Ta2W3Al6 [Amm2]
functional: DFT-PBEsol
D(E) averaged from about 0.4 eV below to about 0.4 eV above EF: 0.476 states/eV per atom

(11-20) KLiHgF6 surface [P312], film 8.1 angstroms in thickness
functional: DFT-r2SCAN
mean distance to the closest neighbouring atom: 1.978 Å
extent of the slab's atomic coordinates along the surface normal: 7.477 Å
shortest interatomic distance: 1.776 Å

(11-20) BaAuGe surface [P-6m2], film 11.1 angstroms in thickness
functional: DFT-PBEsol
D(E) averaged from about 0.2 eV below to about 0.2 eV above EF: 0.793 states/eV per atom

Cd2Hg5Te7 [I-4m2], Zn atom occupying a Hg lattice site (site 1 of 3), on 1 of 10 sublattice sites
functional: DFT-r2SCAN
lattice parameter a: 4.626 Å
lattice parameter c: 45.64 Å
avg. dopant–NN distance (4 neighbors): 2.671 Å
relative change in mean atomic volume: -1.605 %

UV2O6 [C2/m]
functional: PET-OMat-S (machine-learned potential)
volume per atom: 12.4 Å³/atom

HfZrO4 [I41md]
functional: PBE0-1/3
calculated largest eigenvalue gap in the neighborhood of the Fermi level: 7.525 eV
calculated energy separation between the highest filled and lowest empty states: 7.525 eV

Ba2CaAl2P4 [C2/m]
functional: DFT-PBEsol
enthalpy of formation: -1.02 eV/atom

NbMoAl6 [C2/m], (010) surface, 7.7 Å film
functional: DFT-r2SCAN
magnetic moment: 0.04 Bohr magnetons per atom

(110) RuCuZn2 surface [Fm-3m], film 8.3 angstroms in thickness
functional: DFT-HSE06
remark: doubtful: it includes the strain energy of another functional's geometry
specific surface energy: 1.50 J/m2

ScPt2Zn2Ga2 [R-3m], (0001) surface, 13.8 Å film
functional: DFT-HSE06
D(E) averaged from about 0.2 eV below to about 0.2 eV above EF: 0.362 states/eV per atom

Li3PO4 [I-42m]
functional: RPA@r2SCAN
remark: doubtful: it includes the strain energy of another functional's geometry
enthalpy of formation: -2.59 eV/atom
lab value: Li3PO4 (phase not stated): formation enthalpy = -2095.8 kJ/mol (298.15 K)

TaNb3Al12 [P2/m], Ga substituting for Al (site 1 of 6), 1 in 24
functional: r2SCAN-L
remark: doubtful: it includes the strain energy of another functional's geometry
substitution energy: 0.17 eV

BaFe2Si2 [I4/mmm]
functional: PET-OMat-S (machine-learned potential)
C44: 47.13 GPa
VRH Poisson's ratio: 0.224
longitudinal sound speed in the polycrystalline material: 4.950 km/s
isotropic aggregate VS: 2.954 km/s
Debye temperature derived from elastic moduli: 362.4 K

(100) CdZnSe2 surface [Pmn2_1], film 4.1 angstroms in thickness
functional: optPBE-vdW
specific surface energy: 0.32 J/m2

Ba3NiO4 [R-3c]
functional: DFT-PBEsol
maximum local spin moment: 1.231 Bohr magnetons

Fe3Al2 [Fdd2], (010) surface, 12.3 Å film
functional: DFT-PBEsol
remark: doubtful: the cells may differ in a second way, such as a distortion that only some of them made, so their differences needn't come from the stated change
specific surface energy: 2.03 J/m2

TaMoFe4 [F-43m], Re atom occupying a Mo lattice site, on 1 of 4 sublattice sites
functional: mBEEF
D(E) averaged from about 0.4 eV below to about 0.4 eV above EF: 0.965 states/eV per atom
degree of spin polarisation around EF: -1.02 %
M_tot per cell: 37.97 Bohr magnetons
maximum local spin moment: 2.425 Bohr magnetons

(110) BaCuBi surface [I4_1md], film 8.3 angstroms in thickness
functional: r2SCAN+SOC
remark: doubtful: it includes the strain energy of another functional's geometry
specific surface energy: 0.52 J/m2

(11-20) Ti4C2GeSn surface [P-6m2], film 7.8 angstroms in thickness
functional: TM
remark: doubtful: it includes the strain energy of another functional's geometry
specific surface energy: 2.53 J/m2

RuNi3Si4 [R3], Bi atom occupying a Si lattice site (next to 6 Ni, 1 Ru and 6 Si), on 1 of 16 sublattice sites
functional: vdW-DF-cx
D(E) averaged from about 0.4 eV below to about 0.4 eV above EF: 0.346 states/eV per atom

(110) HfCu2In surface [Fm-3m], film 6.7 angstroms in thickness
functional: r2SCAN+SOC
E_vac − EF: 4.60 eV

ThNAt [P4/nmm], sheet, 1 layer
functional: r2SCAN+rVV10
calculated smallest valence-to-conduction band gap at the same k-point: 3.075 eV

(110) NaMnSi2O6 clinopyroxene surface, film 12.6 angstroms in thickness
functional: DFT-HSE06
calculated band gap Eg: 2.37 eV

(11-20) VWTaC3 surface [P3m1], film 6.1 angstroms in thickness
functional: rev-vdW-DF2
D(E) averaged from about 0.2 eV below to about 0.2 eV above EF: 0.496 states/eV per atom